Computed values

tetragonal Tl2HgGeTe4 in I-42m, no. 121, (100)-oriented surface, 12.5 Å film
functional: PBEsol
surface energy per unit area: 0.2 J m⁻²